Simulation summary

Crystal, Space group, Method, Excess enthalpy over a mechanical mixture of F-43m MgHfCuZn and F-43m MgHfAgZn [meV per atom]
Mg2Hf2CuAgZn2, P-4m2, r²SCAN, -0.048